{"formula": "CaLaRh4In2", "sg": "P-6m2", "case": "(11-20) surface, 4.5 Å film", "xc": "optB88-vdW", "density of states within about 0.2 eV of the Fermi level [states/eV per atom]": 0.837}
{"formula": "TiZrGe(10-10) surface", "sg": "No. 189", "case": "12.2 Å thick film", "xc": "GGA-PBEsol", "density of states within about 0.2 eV of the Fermi level [states/eV per atom]": 0.988}